{"compound": "La2AgP2O", "space_group": "C2/m", "method": "r²SCAN", "hole mass (harmonic mean over directions) [m_e]": 0.611}
{"compound": "KLiPtF6", "space_group": "P312", "method": "r²SCAN", "remark": "doubtful", "hole mass (harmonic mean over directions) [m_e]": 7.054}